Simulation summary

Within PBEsol, Al at the coincidence boundary between Mo (110) and hexagonal wurtzite AlN (000$\bar{1}$) terminated by N (areal solute density 1/0.84 nm⁻², commensurate 6:5 surface cells, θ = 19.5°, ε(AlN) = 1.4%, -0.6%) (remark: not checked against measurements; an idealized interface, with no sites tried inside the AlN) is found to have an E$_{seg}$ at the most favorable segregation site, relative to a substitutional site in bulk Mo (negative if bound) of -0.16 eV.
A Si atom (bonded to 3 C at 1.90 Å; 0.0 Å from the defect's centre; 0.7 Å into the 4H-SiC from the interface at the Si face (0001) of 4H-SiC) at a Si dangling bond (backed by three C) (charge 0; spin moment 1 μB; 0.7 Å into the 4H-SiC from the interface at the Si face (0001) of 4H-SiC) in a stack of nitrided SiO2 on the polar faces of 4H-SiC was studied in r²SCAN ΔSCF on HSE06 geometries (remark: atoms' shifts narrowly missed their lab check; one small model of the interface; the mean of any spin-split line; the frozen core made Si's shifts 12% too large in test molecules), where its Si 2p binding energy shift with respect to the same atom without the defect equals -0.17 eV.
the gas-phase reaction cyclo[C(O)CH2CHCHCHCHCHCH] → cyclo[C(O)CHCHCHCHCHCHCH] + H was studied in r²SCAN+rVV10//PBE0-D3(BJ) (remark: a species has a lower, rearranged form), where its molar reaction enthalpy at 298 K equals 336.2 kJ mol⁻¹.
Within ωB97M-V/C-PCM//B3LYP-D4, the aqueous cleavage of the Hf-N bond of Hf(NH2)3-NHHf(NH2)3 (a cluster model of a nitrogen-rich nitride of Hf) by HF with H3O⁺ (route starting with metal binding of the new group, in 1 M pre-associated etchant with 3 extra explicit solvent waters) (remark: this method missed its lab check; the change with temperature is unreliable; the metal has fewer neighbors than in many solids, so may react far more easily than its film; the metal may hold too few waters; ωB97M-V's barriers on metals are below measured ones; forms with a further bridge, which can be much lower, were left out) is found to have a log10 of the pseudo-first-order Eyring rate constant per bond in s⁻¹ at 80 °C and 1 mol/L preassociated etchant of 7.4.